Simulation summary

crystal & space group & case & method & remark & result \\
\hline
L12 TaRh3 & - & - & LDA & - & calculated band gap 0.0 eV \\
Nb-Al compound Nb8Al & No. 69 & point defect Zr(Nb) (next to 2 Al and 12 Nb), with 3.12% zirconium & SG4 & - & density of states within about 0.4 eV of the Fermi energy 1.105 states/eV per atom \\
L12 Fe3Ga & - & point defect In(Ga), 1 of 8 replaced & HSE06 & - & ΔE_sub 0.9 eV \\
trigonal Na3InCl6 & - & (0001) slab, d_slab = 18.5 Å & r²SCAN & - & calculated band gap 4.2 eV \\
cesium praseodymium sulfide CsPrS2 & No. 166 & (11-20) slab, d_slab = 4.2 Å & r²SCAN & - & surface energy per unit area 0.4 J/m² \\
Nb6PtB7 & C2/c & far pair & HSE06 & - & density of states within about 0.4 eV of the Fermi energy 0.263 states/eV per atom \\
Sr2CuO2Br & R-3m & (11-20) surface, 4.0 Å film & PBEsol & - & surface energy per unit area 0.6 J/m² \\
Pt4GaSi & P4/mmm & - & r²SCAN & - & lattice parameter a 4.053 Å; length of lattice vector c 5.782 Å \\
tantalum vanadium nitride Ta16V2N9 & No. 12 & close dopant pair & r²SCAN & - & density of states within about 0.4 eV of the Fermi energy 0.398 states/eV per atom; pair association energy (negative favors association) 0.002 eV \\
cobalt selenide CoSe2 & - & film, in (001) orientation,, roughly 10 Å in thickness, outermost Se sites occupied by S & PBEsol+DMFT & - & largest persistent d-electron local moment in the paramagnet 0.373 μ_B; largest instantaneous d-shell moment m_inst 1.492 μ_B; mass enhancement m*/m 1.358 \\
Ti-Au-Al compound TiAuAl & No. 187 & - & OFR2 & doubtful: it includes the strain energy of another functional's geometry & formation energy from the elements -0.5 eV atom⁻¹ \\
V8Mo & I4/mmm & - & PET-MAD-S 1.6 (machine-learned potential) & - & B_0 140 GPa \\